Simulation summary

With PET-OMat-S (machine-learned potential), we obtain for the Zn_i^{0} defect in Be2 S4 Se3 Zn5 in R3m (56 atoms per supercell, pure elements as reference) a formation enthalpy of 3.11 eV.